Within PBEsol, Ge4Si (space group I41/amd) is found to have a V/N of 22.2 Å³ per atom.